DFT results

In3AsSe3 (Pmm2); G0W0 from r²SCAN (with r²SCAN's spin-orbit coupling added); computed lowest direct G₀W₀ quasiparticle gap including SOC 1.22 eV; computed ΔEg (direct minus fundamental, SOC-corrected G0W0) 0.00 eV
NaBaAgSiO₄(001) surface (P4̄2₁m), slab: large; the study of adsorption in HSE06+D4 (starting from r²SCAN's structures); E_ads of CO (HSE06+D4) -0.95 eV
bismuth zirconium oxide (BiZr₃₁O₆₄) (Cm); DFT (r2SCAN); cell volume per atom 11.4 Å³/atom
Ta₃BC₂(010) surface (Cmcm); DFT (r2SCAN); surface formation energy 1.57 J/m2
vanadium rhenium nitride (VRe₅N₃) (P6₃mc), neutral N vacancy defect; DFT (r2SCAN); vacancy-induced change in total magnetic moment 0.00 Bohr magnetons
cobalt(IV) oxide (CoO₂) (P4₂/mnm); DFT (r2SCAN); density ρ 5.91 g cm⁻³; energy above the convex hull of competing phases -7 meV per atom; cohesive energy per atom 4.59 eV atom⁻¹; DOS at the Fermi level 0.18 per eV per atom
SrLaCuTiO₆ (Pmma); r²SCAN+U; net magnetization 0.00 μ_B/atom
BaLaScIrSiO₃(001) surface (P4/nmm); DFT (r2SCAN); surface formation energy 0.59 J/m2